crystal	space group	theory	remark	result
InAs0.375P0.625/In0.875Ga0.125P on InP(001)	-	HSE06 with spin–orbit coupling	-	CBO (In0.875Ga0.125P relative to InAs0.375P0.625) 0.185 eV; VBO (InAs0.375P0.625 relative to In0.875Ga0.125P) 0.205 eV; calculated band gap Eg of InAs0.375P0.625 0.956 eV; calculated band gap Eg of In0.875Ga0.125P 1.35 eV
PaAs(100) [Fm-3m] on AlNbO4(001) [C2/m]	-	r2SCAN+rVV10 with HSE06 band edges	this method failed a lab check: a barrier's change between two metals on one substrate	n-type SBH 0.366 eV; p-type SBH 4.75 eV
PtS(110) [P42/mmc]/Ca4P2O(110) [I4/mmm] junction, coincidence cell 3	-	r2SCAN+rVV10	-	work of separation 1.56 J/m²; shortest interatomic distance across the interface 2.22 Å; interface dipole potential step ΔV 3.03 eV
monolayer LaOCl stacked on monolayer Bi2Se3	-	r2SCAN+rVV10	-	binding energy per unit area 11.3 meV/Å²; d_int 3.31 Å; potential step due to the interface dipole -0.0699 eV
P-4m2 AlInAs2(001) [zincblende (100)] on P3121 Te(10-10)	-	r2SCAN+rVV10 with HSE06 band edges	-	VBO (AlInAs2 relative to Te) -0.531 eV; CBO (AlInAs2 relative to Te) 0.455 eV
P63/mmc Al5C3N(0001) on F-43m AlSb(111)B	-	r2SCAN+rVV10	-	work of separation 0.943 J/m²; shortest interatomic distance across the interface 2.10 Å; interface dipole potential step ΔV -1.95 eV
tetragonal Au4Cr	I4/m	r²SCAN	-	incompressibility 144 GPa
Fm-3m Ir(100) on C2/m AlNbO4(20-1)	-	r2SCAN+rVV10	-	shortest interatomic distance across the interface 2.07 Å; interface dipole potential step ΔV 0.997 eV
MgO(100) [Fm-3m]/BaSnO3(100) [Pm-3m] junction	-	r2SCAN+rVV10	-	work of separation 2.32 J/m²; shortest interatomic distance across the interface 2.12 Å; interface dipole potential step ΔV -0.522 eV
SnO(001) [P4/nmm]/Rb2S(110) [Fm-3m] junction	-	r2SCAN+rVV10	-	work of separation 0.241 J/m²; shortest interatomic distance across the interface 3.54 Å; interface dipole potential step ΔV 0.892 eV
tetragonal AsIZn2	I-42d	HSE06	-	HSE06 hole complexity factor 0.8; HSE06 hole effective mass along the lightest direction 0.44 m0; HSE06 hole effective mass along the heaviest direction 0.83 m0; min[E_VB1(k) − E_VB2(k)] for the top two valence bands near the VBM (HSE06) 0.13 eV; assured p-type complexity factor at the HSE06 level 0.8; assured hole density-of-states effective mass (HSE06) 0.45 m0
LiAlSi(110) [F-43m]/CuInS2(101) [I-42d] junction	-	r2SCAN+rVV10 with HSE06 band edges	-	VBO (LiAlSi relative to CuInS2) 0.885 eV; CBO (LiAlSi relative to CuInS2) 0.160 eV
InTe(100) [Fm-3m]/LaSe(100) [Fm-3m] junction	-	r2SCAN+rVV10	-	work of separation 1.51 J/m²; shortest interatomic distance across the interface 3.36 Å; Φ(InTe) − Φ(LaSe) 2.01 eV
KDyS2(10-14) [R-3m]/BaTiO3(110) [P4mm] junction, coincidence cell 2	-	r2SCAN+rVV10 with HSE06 band edges	4f levels left out	VBO (KDyS2 relative to BaTiO3) 2.21 eV; CBO (KDyS2 relative to BaTiO3) 2.09 eV
As(0001) [R-3m]/MoSe2(0001) [P63/mmc] junction	-	r2SCAN+rVV10	this method failed a lab check: work of separation	work of separation 0.297 J/m²
GaAs(100) [F-43m]/Pb2ZrTiO6(110) [I4mm] [perovskite (100)] junction	-	r2SCAN+rVV10 with HSE06 band edges	-	VBO (GaAs relative to Pb2ZrTiO6) 1.95 eV
monoclinic C5Sc5U	C2/m	r²SCAN	-	incompressibility 150 GPa
BaTa on amorphous ZrO2	-	r2SCAN with HSE06 band edges	a learned potential made the glass; doubtful	p-type SBH 4.41 eV
SiS2(010) [Ibam]/CuInS2(110) [I-42d] junction	-	r2SCAN+rVV10	-	work of separation 0.160 J/m²; shortest interatomic distance across the interface 3.28 Å; interface dipole potential step ΔV -0.263 eV
β-(AlxGa1−x)2O3 (x = 0.375)/β-(AlxGa1−x)2O3 (x = 0.25) heterojunction, pseudomorphic on β-Ga2O3(001)	-	a dielectric-dependent hybrid with spin–orbit coupling	this method failed a lab check: barrier for holes	VBO (β-Al0.75Ga1.25O3 relative to β-Al0.5Ga1.5O3) -0.0936 eV
Fm-3m Pb(110) on Cmcm InI(010)	-	r2SCAN+rVV10	this method failed a lab check: work of separation	work of separation 0.425 J/m²
P212121 Rb2S5(001) on P42/mnm SnO2(110)	-	r2SCAN+rVV10	-	work of separation 0.850 J/m²; shortest interatomic distance across the interface 2.55 Å; interface dipole potential step ΔV -2.90 eV
Fm-3m TiN(100) on C2/c SrGa4O7(100)	-	r2SCAN+rVV10	-	shortest interatomic distance across the interface 1.94 Å; interface dipole potential step ΔV -1.80 eV
Hf2Ge(211) [I4/mcm]/RbF(100) [Fm-3m] junction	-	r2SCAN+rVV10	-	shortest interatomic distance across the interface 2.02 Å; interface dipole potential step ΔV 3.87 eV
CoHf on amorphous HfO2	-	r²SCAN	a learned potential made the glass	Φm of the separated electrode 3.60 eV; unrelaxed interfacial separation energy per unit area 3.55 J/m²
Au(110) [Fm-3m]/ZnCr2O4(110) [Fd-3m] junction, coincidence cell 2	-	r2SCAN+rVV10	-	shortest interatomic distance across the interface 2.29 Å; interface dipole potential step ΔV 0.184 eV
SrTl(100) [Pm-3m]/LaSb(100) [Fm-3m] junction	-	r2SCAN+rVV10	-	work of separation 0.989 J/m²; shortest interatomic distance across the interface 2.92 Å; Φ(SrTl) − Φ(LaSb) 0.0434 eV
MgAu(110) [Pm-3m]/Cu3Sn(100) [Pmmn] junction	-	r2SCAN+rVV10	-	work of separation 1.99 J/m²; shortest interatomic distance across the interface 2.67 Å; Φ(MgAu) − Φ(Cu3Sn) -0.654 eV
CaSnO3(100) [Pnma]/BP(110) [F-43m] junction	-	r2SCAN+rVV10 with HSE06 band edges	-	VBO (CaSnO3 relative to BP) -3.62 eV; CBO (CaSnO3 relative to BP) -1.36 eV
R-3m RbHoO2(0001) on 6H SiC(0001)B	-	r2SCAN+rVV10 with HSE06 band edges	4f levels left out	VBO (RbHoO2 relative to SiC) 0.551 eV; CBO (RbHoO2 relative to SiC) 2.70 eV
MoP(0001) [P-6m2]/MoO2(10-1) [P21/c] junction, coincidence cell 2	-	r2SCAN+rVV10	-	work of separation 3.49 J/m²; shortest interatomic distance across the interface 1.93 Å; Φ(MoP) − Φ(MoO2) -0.571 eV
Ti2AlN(0001) [P63/mmc] on BaO(100) [Fm-3m]	-	r2SCAN+rVV10 with HSE06 band edges	this method failed a lab check: a barrier's change between two metals on one substrate	n-type SBH 1.08 eV; p-type SBH 2.15 eV